Computed values

formula; symmetry; case; functional; remark; result
trigonal Nb2Pt3S8Se2; P-3m1, No. 164; As_Se, substitution level 1/6; optB88-vdW; doubtful: it includes the strain energy of another functional's geometry; substitution energy 0.61 eV
cubic TiPdNi4; F-43m, No. 216; neutral Pd_Ti, 24-atom cell, chemical potentials of the pure elements; MACE-MPA-0 (machine-learned potential); -; energy of formation 2.27 eV